DFT results

formula	symmetry	case	functional	remark	result
a-In-Ga-Sn-O (In:Ga:Sn = 4:1:1) containing an H_i defect	-	structure 3, 155 atoms per cell	HSE06 + transition-state theory with r2SCAN prefactors	a learned potential made the glass; the activation energy is too high, to judge by measurements on In-Ga-Zn oxides; the highest saddle's energy is only estimated	log10 of the defect's diffusivity in cm²/s (charge +1, at 100 °C) -18.9; log10 of the defect's diffusivity in cm²/s (charge +1, at 200 °C) -15.2; log10 of the defect's diffusivity in cm²/s (charge +1, at 300 °C) -12.8; log10 of the defect's diffusivity in cm²/s (charge +1, at 400 °C) -11.1
reaction Al(C2H5)2(dmap)* → Al(C2H5)(dmap)* + C2H5* on Al-terminated θ-CuAl2(001)	-	dmap: 1-dimethylamino-2-propoxide	harmonic transition-state theory on r2SCAN+rVV10//rev-vdW-DF2	the same calculation in rev-vdW-DF2 missed its lab check on barriers	log10 of the forward rate constant in s⁻¹ (200 °C) 7.1; log10 of the forward rate constant in s⁻¹ (300 °C) 8.1; log10 of the forward rate constant in s⁻¹ (400 °C) 8.8; log10 of the backward rate constant in s⁻¹ (300 °C, per site at unit coverages) 6.8
sapphire (Al2O3)	-	zirconium–zinc complex (ZrAl–ZnAl), charge -1, spin 1/2, about C1 symmetry, nucleus: Zr with 6 O at 1.96 to 2.23 Å, part of the defect and with the most spin	hybrid DFT (HSE06)	-	net spin on the atom (in its Voronoi cell) 0.703 electrons; net s spin on the atom (in its PAW sphere) 0.059 electrons; net p spin on the atom (in its PAW sphere) -0.002 electrons; net d spin on the atom (in its PAW sphere) 0.556 electrons; net f spin on the atom (in its PAW sphere) 0.001 electrons
non-crystalline In–Ga–Zn oxide with [In]:[Ga]:[Zn] = 2:1:3	-	O atom (bonded to 2 In and 2 Zn at 1.98 to 2.25 Å), defect-free, melt-quenched sample 7	r2SCAN with semicore states	such values missed their lab check; a learned potential made the glass	quadrupole coupling C_Q of ¹⁷O 2.38 MHz
non-crystalline In–Ga–Zn oxide with [In]:[Ga]:[Zn] = 4:1:1	-	Ga atom (bonded to 5 O; 3.37 Å from the defect) at interstitial H (charge -1; as H on metal; nearest metals Zn at 1.8 Å, In at 1.8 Å, Zn at 3.2 Å, Ga at 3.4 Å and Ga at 3.7 Å)	DFT (r2SCAN)	such values missed their lab check; a learned potential made the glass; usually not the lowest form at this charge; includes a lasting rearrangement of the glass	quadrupole coupling C_Q of ⁷¹Ga -20.7 MHz; field-gradient asymmetry η 0.83
ZrN	Fm-3m	Si on Zr's site at the coherent twin boundary through the cations on (111)	DFT (r2SCAN)	not checked against measurements; the reference site may not be converged; a lower structure may be missing	segregation energy (on the site nearest the fault plane, negative if bound) 0.487 eV; segregation energy (on the lowest site near the fault, negative if bound) -0.180 eV; change in the fault energy per 1% of sites (estimated for a dilute random solution) -0.4 mJ/m²
F/AlN(0001) at θ = 0.75 F per surface Al	-	surface F atom (bonded to Al; 0.1 Å below the adsorbate-free surface's top heavy atom; one of 6 alike) beside intact adsorbed acetylacetone (enol), adsorption density 1.00 nm⁻²	r2SCAN ΔSCF on r2SCAN+rVV10 geometries	its lab check passed, but had no case like this; the slab has an unscreened polarization field; the slab's own field lowers the top's lines by roughly 0.55 eV against the substrate's; a bond of the surface opens	core-level F 1s binding energy (from the vacuum level of the adsorbate-free surface, calibrated to one measured line) 690.32 eV
the reaction CO* → C* + O* on Rh(100)	-	-	r2SCAN+rVV10//rev-vdW-DF2	not checked against measurements	reaction energy (each species adsorbed separately) 0.05 eV
antipolar orthorhombic (Pbca) ZrO2 with La on 6.25% of the cation sites and compensating vacancies on 1.56% of the O sites	-	clamped to the polar phase's (111) plane at +1% biaxial strain, in its own lowest orientation, one quasi-random Zr30La2O63 cell	r2SCAN+rVV10	-	volume per cation site 34.69 Å³; mean in-plane stress (positive if tensile) 3.4 GPa
initially bare rutile GeO2(110), after replacing 1.9 O per nm² by 2 F each	-	1.07 nm² cell	r2SCAN+rVV10	sensitive to the slab's thickness	number of broken back bonds in the cell 0
aqueous cleavage of the Si-H bond of Si-H on the dimer of a nine-atom cage cut from Si(100) and capped with H (a cluster model of silicon) by HF with H3O⁺	-	direct mechanism with no adduct intermediate, 3 additional explicit waters, preformed etchant complex at 1 mol/L	PBE0-D3(BJ)/SMD//B3LYP-D4	this method missed its lab check; a structure keeps a stray imaginary mode	Gibbs energy of the product complex relative to the separated reactants (25 °C) -18.3 kJ/mol
MgO	-	nitrogen–nitrogen complex (NO–NO), charge +2, spin 1, about D2h symmetry, nucleus: O with 6 Mg at 2.09 to 2.17 Å, 2.72 Å from the atom with the most spin, mean of 4 alike	DD-PBE0 on HSE06 geometries	-	isotropic ¹⁷O hyperfine coupling a 1.88 MHz; axial ¹⁷O hyperfine coupling b (A∥ = a + 2b) -1.35 MHz; quadrupole coupling eQVzz/h of ¹⁷O 1.20 MHz; net spin on the atom (in its Voronoi cell) 0.013 electrons